DFT results

HSE06 gives TiSn3O8 (Immm) a computed bandgap energy of 3.76 eV.